r2SCAN run on ScAl (Pm-3m, #221), bismuth diffusion by exchange with a vacancy, Bi substituting for Sc together with an Sc vacancy as the initial state, whose lowest-energy solute-vacancy complex places Bi on an Al site finished: q_Bader(Bi) at the transition state = -1.59 e, Bi magnetic moment at the saddle point = 0 μB, saddle-point relaxation volume = 6.1 Å^3, shortest Bi-Sc interatomic distance at the saddle point = 2.83 Å, shortest Bi-Al interatomic distance at the saddle point = 2.95 Å
r2SCAN run on rhodium aluminide (Pm-3m, #221), bismuth-on-rhodium substitution (BiRh) finished: Bader charge on Bi = -0.71 e, atomic magnetic moment of bismuth = 0 μB, Ω_rel = 17.6 Å^3, closest Bi-Al contact = 2.75 Å, closest Bi-Rh contact = 3.00 Å
r2SCAN run on hafnium diboride (P6/mmm, #191), bismuth-on-hafnium substitution (BiHf) finished: Bader charge on Bi = 0.99 e, atomic magnetic moment of bismuth = 0 μB, Ω_rel = 9.8 Å^3, closest Bi-B contact = 2.59 Å, closest Bi-Hf contact = 3.14 Å
r2SCAN run on Ti2AlC (#194), Bi on the Al site finished: Bader charge on Bi = -1.21 e, atomic magnetic moment of bismuth = 0 μB, Ω_rel = 6.1 Å^3, closest Bi-Ti contact = 2.91 Å, closest Bi-Al contact = 3.21 Å